Simulation summary

formula & symmetry & case & theory & Sommerfeld coefficient γ with spin-orbit coupling [mJ/(mol K²)] \\
\hline
Pb3Bi & Pm-3m & mu star: 0.09 & PBEsol with spin-orbit coupling, with the coupling to phonons & 15.51 \\